First-principles data

We ran RPBE ΔSCF on r²SCAN+rVV10 geometries on a C atom (in CH3In; bonded to 3 H and In) of reacted InMe3 (split into CH3In (on Rh) and 2 × CH3 (on Rh)) on bare Rh(111) surface (coverage 1.01 per nm²) (remark: its lab check passed, but had no case like this; other products may be lower; a charge-transfer final state, so the main line may lie higher) and found that its binding energy of the C 1s photoemission line (zero at the Fermi level, calibrated using one measured line) is 283.78 eV.